tetragonal V₂Pt₃Zn (space group #123) / SevenNet-l3i5 (machine-learned potential) / volume 14.4 Å³ per atom